First-principles data

Q: What does rev-vdW-DF2 on r²SCAN+rVV10 geometries give for one HCl molecule in non-crystalline SiO2 (min.-energy site, 1 cell, d(center–nearest atom) = 3.35 Å in pristine glass, min. contact d(H···O) = 2.17 Å) (remark: not checked against measurements; a learned potential made the glass)?
A: The solution energy (relative to the free gas, negative if bound) is -0.38 eV.

Task: estimate the RPBE on rescaled r²SCAN geometries result for the F–vacancy complex in cubic W in Pm-3n, #223 (the lowest of the inequivalent W sites, F next to 3 W, including the vacancy's formation, F taken from HF with release of H2) (remark: not checked against measurements).
Answer: solution energy without ZPE correction 5.40 eV and solution energy E_sol with r²SCAN ZPE 5.35 eV

Q: What does r²SCAN+rVV10 give for one Cl2 molecule in amorphous Si4O5N2 (at one cell's lowest site, centred 2.42 Å from the nearest atom of the undisturbed glass, closest contact Cl to O 2.84 Å) (remark: not checked against measurements; a learned potential made the glass; for the intact gas, which may also react with the glass)?
A: The solution energy (relative to the free gas, negative if bound) is -0.17 eV and the ΔZPE of dissolution is 0.04 eV.

Q: What does r2SCAN give for N bound to the Ti vacancy in orthorhombic titanium silicide (TiSi2) in Fddd, #70 (vacancy creation plus N insertion beside 2 Si, NH3 dissociating to supply N and give off H2, removed Ti at the pure element's chemical potential) (remark: not checked against measurements)?
A: The solution energy without ZPE correction is 5.05 eV and the dissolution energy including zero-point vibrational energy is 4.62 eV.